{"compound": "Cu1 Ga1 P1 Pd4", "space_group": "P4/mmm", "method": "DFT (PBEsol)", "electrical resistivity at 300 K [micro-ohm cm]": 11.7}
{"compound": "tetraindium tritelluride (In4Te3)", "space_group": "R-3m", "method": "mTASK", "calculated electronic band gap [eV]": 0.00, "experimental value": "In4Te3 (In4Se3 type, orthorhombic, Pnnm): band gap 0.48 eV (direct)"}
{"compound": "HfPt3B", "space_group": "Pm-3m", "system": "on the lattice of HfRh3B", "method": "DFT (PBEsol)", "lowest ω_opt(Γ) (< 0 if imaginary) [cm⁻¹]": -124.1}
{"compound": "ordered CoGa0.5Al0.5", "space_group": "P4/mmm", "method": "DFT (PBEsol)", "volume [Å3/atom]": 11.3}
{"compound": "As1 Au1 Mg2", "space_group": "Fm-3m", "method": "optB88-vdW", "volume [Å3/atom]": 18.9}
{"compound": "ordered CaZn2Si0.5Ge1.5", "space_group": "Amm2", "method": "r2SCAN meta-GGA", "volume [Å3/atom]": 18.8}
{"compound": "MgZn2O3", "space_group": "P3m1", "method": "DFT (PBEsol)", "bulk modulus B_0 [GPa]": 137}
{"compound": "Nb1 Pt3 S6 Se2", "space_group": "P3m1", "method": "r²SCAN+D3(BJ)", "average DOS within approximately ±0.4 eV of the Fermi level [states/eV per atom]": 0.205}
{"compound": "Ga6 In1 P4 Sb3", "space_group": "Cm", "method": "HSE06 hybrid DFT", "E_form [eV per atom]": -0.32}
{"compound": "Hf2 Sb3 Sn1", "space_group": "P-4m2", "method": "HISS", "bulk modulus B_0 [GPa]": 99}
{"compound": "Sc2Te", "space_group": "P4/nmm", "method": "HSE03", "remark": "doubtful: it relaxed to a cell whose proportions differ from the given one's by over 8%; without LO-TO splitting", "maximum zone-center phonon frequency (no LO-TO splitting) [cm⁻¹]": 224}
{"compound": "CdZn3S2Se2", "space_group": "Amm2", "system": "on the lattice of MgZn3S2Se2", "method": "r2SCAN meta-GGA", "lowest ω_opt(Γ) (< 0 if imaginary) [cm⁻¹]": 39.48, "⟨ε_∞⟩": 5.955, "zero-frequency electronic refractive index (directional average)": 2.440}
{"compound": "ordered CsZnAs0.75P0.25", "space_group": "Imm2", "method": "MACE-MPA-0 (machine-learned potential)", "speed of sound (shear waves, polycrystal) [km s⁻¹]": 2.023, "Debye temperature from elastic wave velocities [K]": 211.4}
{"compound": "NiAs-type cobalt monoantimonide", "method": "DFT (PBEsol)", "Debye temperature from elastic wave velocities [K]": 376.3}
{"compound": "Hf2Ge", "space_group": "I4/mcm", "system": "-2% biaxial strain in the (001) plane", "method": "PET-OMat-S (machine-learned potential)", "volume [Å3/atom]": 18.9}
{"compound": "Cu2 Na2 O4 Zr1", "space_group": "C2/m", "method": "HSE06 hybrid DFT", "lowest ω_opt(Γ) (< 0 if imaginary) [cm⁻¹]": 72.71}